We ran HSE06 on r2SCAN+rVV10 geometries on an unsupported 3-cation-layer (011) slab cleaved from ferroelectric o-Hf0.5Zr0.5O2 (Pca21) (bulk polarization along c, layer-by-layer Hf/Zr ordering, no adsorbates, face labels follow the as-cut polarization) (remark: not checked against measurements; the film left that phase as it relaxed, and what it became depends on the search) and found that its surface excess energy per unit area relative to the parent crystal, averaged over both sides is 1.340 J/m2, its ΔE vs. bulk monoclinic (P21/c) is 1111.8 meV per cation and its electron potential energy in vacuum outside the positive polar surface minus that outside the negative one is -1.53 eV.